Simulation summary

ordered CdSe0.375Te0.625 (No. 156) / BLYP (remark: doubtful: it includes the strain energy of another functional's geometry) / heat of formation -0.5 eV per atom
ordered Au2ZrSe1.5S1.5 (No. 8) / HSE06 / heat of formation -0.8 eV per atom
LaYSbC2 (No. 107) / GGA-PBEsol / heat of formation 0.3 eV per atom
Sr2ZnO3 (Immm) / r²SCAN / heat of formation -2.5 eV per atom
Y2AuO2 (No. 139) / r²SCAN / heat of formation -2.9 eV per atom
SnCdSeTe (P63mc) / GGA-PBEsol (remark: doubtful: it includes the strain energy of another functional's geometry) / heat of formation -0.3 eV per atom
Sr2Bi2S5 (No. 12) / r²SCAN / heat of formation -1.3 eV per atom
HfTi2C2 (No. 166) / r²SCAN / heat of formation -0.9 eV per atom
Ba3Lu4O9 (R-3) / r²SCAN / heat of formation -3.5 eV per atom
CdS (R3m) / GGA-PBEsol / heat of formation -0.6 eV per atom; vs experimental value: CdS (P63mc): formation enthalpy = -34 kcal/mol
RhCu7 (No. 123) / r²SCAN / heat of formation 0.0 eV per atom
Rb2KPdF6 (No. 87) / GGA-PBEsol / heat of formation -2.2 eV per atom
TiPtAl2 (No. 123) / LDA / heat of formation -0.8 eV per atom
Hf2SnVSe8 (No. 156) / LDA (remark: doubtful: it includes the strain energy of another functional's geometry) / heat of formation -0.9 eV per atom
KCu3Se2 (P-3m1) / HSE06 / heat of formation -0.6 eV per atom
Be4ZnS5 (No. 160) / TM (remark: doubtful: it includes the strain energy of another functional's geometry) / heat of formation -1.0 eV per atom
TiHfTaGe6 (No. 3) / r²SCAN / heat of formation -0.3 eV per atom
LaGeTaO6 (No. 163) / r2SCAN+D3(BJ)-ATM / heat of formation -2.9 eV per atom
CaPdGa2Pb (No. 107) / HSE06 / heat of formation -0.6 eV per atom
Y2ZnAl6 (No. 12) / optPBE-vdW / heat of formation -0.4 eV per atom
PbHg4Se5 (No. 119) / GGA-PBEsol / heat of formation -0.2 eV per atom
Ta3N (No. 187) / PET-MAD-S 1.6 (machine-learned potential) / heat of formation -0.5 eV per atom
AgHfSb (P4/nmm) / r²SCAN / heat of formation -0.2 eV per atom
ordered HgBr0.5I0.5 (No. 101) / HSE06+D3(BJ) / heat of formation -0.1 eV per atom